Computed values

crystal & symmetry & method & result \\
\hline
K2PdCl4 & P4/mmm & r2SCAN+rVV10 & electrons per atom (filled shells, K 3p) 6.0; band centre from the valence band top (filled shells, K 3p) -12.03 eV; electrons per atom (filled shells, Pd 4d) 8.8; band centre from the valence band top (filled shells, Pd 4d) -1.55 eV; electrons per atom (filled shells, Cl 3p) 5.5; band centre from the valence band top (filled shells, Cl 3p) -2.33 eV \\
PdSn$_{2}$Zr$_{6}$ & P$\bar{6}$2m, no. 189 & DFT-r2SCAN & electrons per atom (filled shells, Zr 4d) 3.0; band centre from the Fermi level (filled shells, Zr 4d) -1.47 eV; electrons per atom (filled shells, Pd 4d) 9.0; band centre from the Fermi level (filled shells, Pd 4d) -4.24 eV; electrons per atom (filled shells, Sn 5s) 1.3; band centre from the Fermi level (filled shells, Sn 5s) -7.82 eV \\
DyTl3 & Pm-3m & DFT-r2SCAN & electrons per atom (filled shells, Dy 5d) 2.2; band centre from the Fermi level (filled shells, Dy 5d) -2.16 eV; electrons per atom (filled shells, Tl 6s) 1.4; band centre from the Fermi level (filled shells, Tl 6s) -6.30 eV; electrons per atom (filled shells, Tl 6p) 1.8; band centre from the Fermi level (filled shells, Tl 6p) -2.92 eV \\
NbPd$_{12}$Ti$_{3}$ & P4/mmm, no. 123 & DFT-r2SCAN & electrons per atom (filled shells, Ti 3d) 2.6; band centre from the Fermi level (filled shells, Ti 3d) -3.02 eV; electrons per atom (filled shells, Nb 4d) 4.0; band centre from the Fermi level (filled shells, Nb 4d) -3.56 eV; electrons per atom (filled shells, Pd 4d) 9.3; band centre from the Fermi level (filled shells, Pd 4d) -3.87 eV \\
MgMnS$_{8}$Sc$_{4}$ & R3m, no. 160 & DFT-r2SCAN & electrons per atom (filled shells, Mn 3d) 5.3; band centre from the valence band top (filled shells, Mn 3d) -2.48 eV; electrons per atom (filled shells, Sc 3d) 1.5; electrons per atom (filled shells, S 3p) 5.0; band centre from the valence band top (filled shells, S 3p) -2.74 eV \\
BeO$_{8}$Re$_{2}$ & P$\bar{3}$m1, no. 164 & r2SCAN+rVV10 & electrons per atom (filled shells, Re 5d) 3.9; band centre from the valence band top (filled shells, Re 5d) -4.48 eV; electrons per atom (filled shells, O 2p) 4.7; band centre from the valence band top (filled shells, O 2p) -2.33 eV \\
C$_{10}$H$_{22}$O$_{2}$Sn & P$\bar{1}$, no. 2 & r2SCAN+rVV10 & electrons per atom (filled shells, Sn 5s) 1.7; band centre from the valence band top (filled shells, Sn 5s) -4.08 eV; electrons per atom (filled shells, Sn 5p) 1.2; band centre from the valence band top (filled shells, Sn 5p) -2.88 eV; electrons per atom (filled shells, H 1s) 0.6; band centre from the valence band top (filled shells, H 1s) -4.99 eV \\
Ir$_{2}$Rh$_{6}$Zn & C2/m, no. 12 & DFT-r2SCAN & electrons per atom (filled shells, Rh 4d) 8.2; band centre from the Fermi level (filled shells, Rh 4d) -3.10 eV; electrons per atom (filled shells, Ir 5d) 7.9; band centre from the Fermi level (filled shells, Ir 5d) -3.52 eV; electrons per atom (filled shells, Zn 3d) 10; band centre from the Fermi level (filled shells, Zn 3d) -7.33 eV \\
ScSnZn & P6$_{3}$/mmc, no. 194 & DFT-r2SCAN & electrons per atom (filled shells, Sc 3d) 2.1; band centre from the Fermi level (filled shells, Sc 3d) -1.93 eV; electrons per atom (filled shells, Zn 3d) 9.9; band centre from the Fermi level (filled shells, Zn 3d) -8.10 eV; electrons per atom (filled shells, Sn 5s) 1.5; band centre from the Fermi level (filled shells, Sn 5s) -8.45 eV \\
Rh$_{2}$ScY & P4/mmm, no. 123 & DFT-r2SCAN & electrons per atom (filled shells, Y 4d) 2.1; band centre from the Fermi level (filled shells, Y 4d) -2.80 eV; electrons per atom (filled shells, Sc 3d) 1.7; band centre from the Fermi level (filled shells, Sc 3d) -2.46 eV; electrons per atom (filled shells, Rh 4d) 8.4; band centre from the Fermi level (filled shells, Rh 4d) -2.69 eV \\
K3Ni2Cl7 & I4/mmm & r2SCAN+U & electrons per atom (filled shells, K 3p) 6.0; band centre from the valence band top (filled shells, K 3p) -11.48 eV; electrons per atom (filled shells, Ni 3d) 8.3; band centre from the valence band top (filled shells, Ni 3d) -3.03 eV; electrons per atom (filled shells, Cl 3p) 5.7; band centre from the valence band top (filled shells, Cl 3p) -1.42 eV \\
Te$_{2}$V & R$\bar{3}$m, no. 166 & r2SCAN+rVV10 & electrons per atom (filled shells, V 3d) 3.9; band centre from the Fermi level (filled shells, V 3d) -1.80 eV; electrons per atom (filled shells, Te 5s) 1.9; band centre from the Fermi level (filled shells, Te 5s) -11.24 eV; electrons per atom (filled shells, Te 5p) 4.3; band centre from the Fermi level (filled shells, Te 5p) -2.89 eV \\
C$_{9}$H$_{7}$ClN$_{2}$O$_{2}$ & P$\bar{1}$, no. 2 & r2SCAN+rVV10 & electrons per atom (filled shells, C 2p) 2.7; band centre from the valence band top (filled shells, C 2p) -5.10 eV; electrons per atom (filled shells, H 1s) 0.6; band centre from the valence band top (filled shells, H 1s) -6.58 eV; electrons per atom (filled shells, O 2p) 4.4; band centre from the valence band top (filled shells, O 2p) -4.11 eV \\
Ga$_{2}$MgMnPt$_{4}$ & C2/m, no. 12 & DFT-r2SCAN & electrons per atom (filled shells, Mn 3d) 5.5; band centre from the Fermi level (filled shells, Mn 3d) -3.28 eV; electrons per atom (filled shells, Pt 5d) 9.1; band centre from the Fermi level (filled shells, Pt 5d) -3.77 eV; electrons per atom (filled shells, Ga 4s) 1.3; band centre from the Fermi level (filled shells, Ga 4s) -7.72 eV \\
C$_{8}$H$_{18}$Cl$_{3}$O$_{5}$Pr & P$\bar{1}$, no. 2 & r2SCAN+rVV10 & electrons per atom (filled shells, O 2p) 4.5; band centre from the valence band top (filled shells, O 2p) -3.87 eV; electrons per atom (filled shells, Cl 3p) 5.6; band centre from the valence band top (filled shells, Cl 3p) -0.85 eV \\
Ba$_{2}$F$_{2}$O$_{9}$Ti$_{4}$ & C2/m, no. 12 & DFT-r2SCAN & electrons per atom (filled shells, Ba 5p) 5.9; band centre from the valence band top (filled shells, Ba 5p) -9.98 eV; electrons per atom (filled shells, Ti 3d) 2.0; band centre from the valence band top (filled shells, Ti 3d) -2.97 eV; electrons per atom (filled shells, O 2p) 4.9; band centre from the valence band top (filled shells, O 2p) -2.08 eV \\